Simulation summary

HSE06 ΔSCF run on SiO2 on Si0.75Ge0.25(110) strained to Si, Si atom (bonded to 3 O at 1.60 to 1.64 Å and 1 Si at 2.42 Å; 1.2 Å from the defect's centre; 1.8 Å into the amorphous SiO2 from the interface) at an O vacancy (charge 0; 0.6 Å into the amorphous SiO2 from the interface) in a stack (remark: atoms' shifts narrowly missed their lab check; one small model of the interface; the frozen core made Si's shifts 12% too large in test molecules) finished: core-level Si 2p binding-energy shift (relative to the same atom without the defect) = -0.72 eV
PBEsol ΔSCF on HSE06 geometries run on SiO2 on (1-100)-oriented SiC (4H polytype), Si atom (bonded to 3 O at 1.62 to 1.69 Å and 1 Si at 2.48 Å; 1.2 Å from the defect's centre; 3.7 Å into the amorphous SiO2 from the interface) at an O vacancy (charge 0; 2.6 Å into the amorphous SiO2 from the interface) in a stack (remark: atoms' shifts narrowly missed their lab check; one small model of the interface; the frozen core made Si's shifts 12% too large in test molecules; includes this model's interface dipole) finished: core-level Si 2p binding-energy shift (relative to the mean line inside the 4H-SiC without the defect) = 1.88 eV, initial-state part of the Si 2p shift (relative to the mean line inside the 4H-SiC without the defect) = 1.05 eV, final-state (screening) part of the Si 2p shift (relative to the mean line inside the 4H-SiC without the defect) = 0.83 eV
HSE06 ΔSCF on r2SCAN geometries run on hafnon (hafnium silicate), pair made of a lanthanum-for-hafnium substitution and hydrogen at an interstitial site, charge 0, atom: Si with 4 O at 1.58 to 1.70 Å, 2.2 Å from the defect (remark: such values missed their lab check; the frozen core may make Si's shifts 10 to 20% too large) finished: core-level Si 2p binding-energy shift (relative to the perfect crystal) = 0.47 eV
HSE06 ΔSCF on r2SCAN geometries run on germanium-I, pair made of antimony on a lattice site and silicon on a lattice site, at the measured lattice, charge +1, atom: Si with 3 Ge at 2.40 Å and 1 Sb at 2.58 Å, part of the defect (remark: such values missed their lab check; one k-point can split like atoms by about 0.3 eV; the frozen core may make Si's shifts 10 to 20% too large) finished: core-level Si 2p binding-energy shift (relative to Si on Ge's site at charge 0) = 0.44 eV
HSE06 ΔSCF run on Si4O5N2 on Si(001), Si atom (bonded to 1 H at 1.67 Å and 4 Si at 2.34 to 2.47 Å; bonded to the added H; 6.5 Å into the Si from the interface) at interstitial H (charge -1; 7.4 Å into the Si from the interface) in a stack (remark: atoms' shifts narrowly missed their lab check; one small model of the interface; the frozen core made Si's shifts 12% too large in test molecules) finished: core-level Si 2p binding-energy shift (relative to the same atom without the defect) = -0.47 eV
HSE06 ΔSCF run on SiO2 on Si0.5Ge0.5(001) strained to Si, Si atom (bonded to 3 O at 1.63 to 1.65 Å and 1 Si at 2.41 Å; 1.5 Å from the defect's centre; 1.3 Å into the amorphous SiO2 from the interface) at an O vacancy (charge 0; 2.7 Å into the amorphous SiO2 from the interface) in a stack (remark: atoms' shifts narrowly missed their lab check; one small model of the interface; the alloy is an ordered stand-in; the frozen core made Si's shifts 12% too large in test molecules; includes this model's interface dipole) finished: core-level Si 2p binding-energy shift (relative to the mean line inside the Si0.5Ge0.5 without the defect) = 3.12 eV
HSE06 ΔSCF run on HfO2/SiO2/Si0.75Ge0.25(001) (channel strained to Si), Si atom (bonded to 1 F at 1.61 Å, 2 Ge at 2.34 to 2.35 Å and 1 Si at 2.42 Å; bonded to the added F; 0.7 Å into the Si0.75Ge0.25 from the Si0.75Ge0.25/SiO2 interface at the channel's lower face) at a Si dangling bond (backed by two Ge and one Si) with added F (charge 0; at the Si0.75Ge0.25/SiO2 interface at the channel's lower face) in a stack (remark: atoms' shifts narrowly missed their lab check; one small model of the interface; the alloy is an ordered stand-in; the frozen core made Si's shifts 12% too large in test molecules) finished: core-level Si 2p binding-energy shift (relative to the mean line inside the Si0.75Ge0.25 without the defect) = 1.06 eV
r2SCAN ΔSCF on HSE06 geometries run on o-Hf0.5Zr0.5O2(100) on a-SiO2, Si atom (bonded to 3 O at 1.61 to 1.65 Å and 1 Si at 2.38 Å; 1.4 Å from the defect's centre; 5.1 Å into the amorphous SiO2 from the interface) at an O vacancy (charge 0; 5.7 Å into the amorphous SiO2 from the interface) in a stack (remark: atoms' shifts narrowly missed their lab check; one small model of the interface; the alloy is an ordered stand-in; the frozen core made Si's shifts 12% too large in test molecules) finished: core-level Si 2p binding-energy shift (relative to the mean line inside the amorphous SiO2 without the defect) = -0.93 eV
PBEsol ΔSCF on HSE06 geometries run on HfO2/Si(001), Si atom (bonded to 1 O at 1.60 Å and 3 Si at 2.33 to 2.53 Å; bonded to the added O; 0.5 Å into the Si from the interface) at a Si dangling bond (backed by three Si) with added O (charge -1; 0.1 Å into the amorphous HfO2 from the interface) in a stack (remark: atoms' shifts narrowly missed their lab check; one small model of the interface; the frozen core made Si's shifts 12% too large in test molecules) finished: core-level Si 2p binding-energy shift (relative to the mean line inside the Si without the defect) = 0.30 eV, initial-state part of the Si 2p shift (relative to the mean line inside the Si without the defect) = 0.05 eV, final-state (screening) part of the Si 2p shift (relative to the mean line inside the Si without the defect) = 0.25 eV
r2SCAN ΔSCF on HSE06 geometries run on SiO2 on Si(111), Si atom (bonded to 4 Si at 2.36 to 2.42 Å; 2.4 Å from the defect's centre; 1.5 Å into the Si from the interface) at a Si vacancy (charge 0; 0.9 Å into the Si from the interface) in a stack (remark: atoms' shifts narrowly missed their lab check; one small model of the interface; the frozen core made Si's shifts 12% too large in test molecules) finished: core-level Si 2p binding-energy shift (relative to the same atom without the defect) = -0.03 eV
r2SCAN ΔSCF run on C-type yttrium oxide, pair made of a silicon-for-yttrium substitution and hydrogen at an interstitial site, charge 0, on the Y site with 6 O at 2.28 Å, atom: Si with 1 H at 1.45 Å and 3 O at 1.68 Å, part of the defect (remark: such values missed their lab check; the frozen core may make Si's shifts 10 to 20% too large) finished: core-level Si 2p binding-energy shift (relative to Si on Y's site at charge +1) = -0.80 eV, initial-state part of the Si 2p shift (relative to Si on Y's site at charge +1) = -0.74 eV, final-state (screening) part of the Si 2p shift (relative to Si on Y's site at charge +1) = -0.06 eV
r2SCAN ΔSCF run on A-lanthanum oxide, pair made of a silicon-for-lanthanum substitution and an oxygen interstitial, charge -1, on the O site with 4 La at 2.37 to 2.45 Å, atom: Si with 4 O at 1.63 to 1.68 Å, part of the defect (remark: such values missed their lab check; the frozen core may make Si's shifts 10 to 20% too large) finished: core-level Si 2p binding-energy shift (relative to Si on La's site at charge +1) = -0.55 eV, initial-state part of the Si 2p shift (relative to Si on La's site at charge +1) = -0.52 eV, final-state (screening) part of the Si 2p shift (relative to Si on La's site at charge +1) = -0.03 eV